[rev-vdW-DF2] reaction RuCl(CO)3* → RuCl(CO)2* + CO* on Ru/Si-terminated CsCl-type RuSi(110) (remark: this method puts whole depositions too far uphill): ΔE_rxn (species adsorbed separately) = -0.46 eV